We ran LDA on a neutral boron self-interstitial in orthorhombic B$_{2}$MnMo$_{4}$Si (Fmmm) (32-atom cell) (remark: not the ground state) and found that its density of states within about 0.4 eV of the Fermi energy is 0.595 states/eV per atom, its spin polarisation of the electronic states near the Fermi level is 10.66 %, its total spin magnetic moment of the cell is 8.528 Bohr magnetons and its maximum spin magnetic moment on a single atom is 2.178 Bohr magnetons.
We ran LDA on purple plague (Al$_{2}$Au) (Fm$\bar{3}$m) and found that its density of states within about 0.4 eV of the Fermi energy is 0.291 states/eV per atom.
We ran PBEsol on a neutral neon interstitial defect in tetragonal Ag$_{2}$AuIn (P4/mmm) (32-atom cell) and found that its density of states within about 0.4 eV of the Fermi energy is 0.296 states/eV per atom.
When CrPdAs (Pnma) is calculated with PBEsol, the density of states within about 0.4 eV of the Fermi energy is 0.361 states/eV per atom, the spin polarisation of the electronic states near the Fermi level is 53.61 %, the Hill shear modulus is 47.02 GPa, the VRH Young's modulus is 127.9 GPa, the maximum spin magnetic moment on a single atom is 3.017 Bohr magnetons and the Poisson's ratio (Voigt–Reuss–Hill average) is 0.360.